First-principles data

Task: estimate the r²SCAN+rVV10 result for MnP-type MoAs.
Answer: enthalpy of formation -0.29 eV/atom

Task: estimate the DFT (r2SCAN) result for Ca2HfTiO6 (space group P2_1/m).
Answer: enthalpy of formation -3.55 eV/atom

Task: estimate the DFT (r2SCAN) result for RbMo2O4 (space group P2_1/m).
Answer: enthalpy of formation -2.06 eV/atom

Task: estimate the r²SCAN+rVV10 result for NH4Mo3S6·NH3 (space group P-1).
Answer: enthalpy of formation -0.64 eV/atom

Task: estimate the r²SCAN+U+rVV10 result for CoAl2O4 (space group Fd-3m).
Answer: enthalpy of formation -2.82 eV/atom
Experimentally, it has a formation enthalpy of -1947 kJ/mol (298 K).

Task: estimate the r²SCAN+rVV10 result for CdAl2SiSb4 (space group I-42m).
Answer: enthalpy of formation -0.09 eV/atom

Task: estimate the DFT (r2SCAN) result for Be9Zn3As4Te6 (space group C222).
Answer: enthalpy of formation -0.30 eV/atom

Q: What does DFT (r2SCAN) give for TlSr16Hf7O32 (space group P2/m)?
A: The enthalpy of formation is -3.25 eV/atom.

Q: What does DFT (r2SCAN) give for Ca3Cu2 (space group R-3)?
A: The enthalpy of formation is -0.07 eV/atom.

Q: What does DFT (r2SCAN) give for Sr3BiVO8 (space group R3m)?
A: The enthalpy of formation is -2.48 eV/atom.

Task: estimate the DFT (r2SCAN) result for Ba3SiTeSe4 (space group I4/mcm).
Answer: enthalpy of formation -1.75 eV/atom

Q: What does DFT (r2SCAN) give for Ti2SbTe2 (space group P6_3/mmc)?
A: The enthalpy of formation is -0.71 eV/atom.

Q: What does DFT (r2SCAN) give for HgZn2BeTe4 (space group P-42m)?
A: The enthalpy of formation is -0.42 eV/atom.

Task: estimate the DFT (r2SCAN) result for kotoite (Mg3(BO3)2).
Answer: enthalpy of formation -2.90 eV/atom

Task: estimate the hybrid DFT (HSE06) result for Ba12HgPt5O18 (space group P-1).
Answer: enthalpy of formation -2.01 eV/atom

Task: estimate the r²SCAN+rVV10 result for Sr2GaAl (space group Amm2).
Answer: enthalpy of formation -0.35 eV/atom

Q: What does DFT (r2SCAN) give for PrOsSi (space group I4_1md)?
A: The enthalpy of formation is -0.48 eV/atom.

Q: What does r²SCAN+rVV10 give for NaLi2TlP2O7 (space group C222_1)?
A: The enthalpy of formation is -2.34 eV/atom.

Task: estimate the DFT (r2SCAN) result for rhombohedral Y2Fe17 (space group R-3m).
Answer: enthalpy of formation 0.00 eV/atom

Q: What does DFT (r2SCAN) give for Zr4TiAgIn2 (space group I4/mcm)?
A: The enthalpy of formation is -0.22 eV/atom.

Task: estimate the r²SCAN+rVV10 result for MgV2O4(OH)4 (space group C2).
Answer: enthalpy of formation -1.99 eV/atom

Q: What does DFT (r2SCAN) give for pyrite-type NiSe2?
A: The enthalpy of formation is -0.33 eV/atom.
Measurements on it find a formation enthalpy of -115.5 kJ/mol (298.15 K, direct reaction calorimetry).

Q: What does r²SCAN+rVV10 give for Ta17Se3S4 (space group C2/m)?
A: The enthalpy of formation is -0.52 eV/atom.

Q: What does r²SCAN+D4 give for AlMo3Si2ON8H3 (space group Cm)?
A: The enthalpy of formation is -1.06 eV/atom.

Q: What does hybrid DFT (HSE06) give for Ca3Sc2Si3O12 (space group Ia-3d)?
A: The enthalpy of formation is -3.31 eV/atom.

Task: estimate the DFT (r2SCAN) result for Al8CO4N4 (space group P1).
Answer: enthalpy of formation -2.10 eV/atom

Task: estimate the hybrid DFT (HSE06) result for Ba3Sr6Mg6Cu6As4P8 (space group C2/m).
Answer: enthalpy of formation -0.97 eV/atom

Q: What does DFT (r2SCAN) give for LiAgCl2 (space group R-3m)?
A: The enthalpy of formation is -1.33 eV/atom.

Q: What does DFT (r2SCAN) give for Nb8Zn4Ga20H (space group Pmm2) (no spin)?
A: The enthalpy of formation is -0.31 eV/atom.

Q: What does DFT (r2SCAN) give for Cd4Ni3O10 (space group P2_1/c)?
A: The enthalpy of formation is -0.99 eV/atom.

Task: estimate the DFT (r2SCAN) result for Fe3Sn (space group Pm-3m).
Answer: enthalpy of formation 0.10 eV/atom

Task: estimate the r²SCAN+rVV10 result for Hg3Bi4Sb2 (space group P-1).
Answer: enthalpy of formation 0.05 eV/atom